We ran r2SCAN+rVV10 on a surface W atom (bonded to 10 W, and to N and Ta of the adsorbate; 0.2 Å above the adsorbate-free surface's top heavy atom; one of 2 alike) beside intact adsorbed Ta(NMe2)5 on adsorbate-free W (110) facet (surface coverage 0.88 nm⁻²) (remark: partly dissociated, with a bond stretched by over 18%; at best metastable, as a reacted form is lower) and found that its shortest bond length W-W is 2.71 Å, its longest bond length W-W is 3.26 Å, its bond length W-N (to the adsorbate) is 2.26 Å and its bond length W-Ta (to the adsorbate) is 2.93 Å.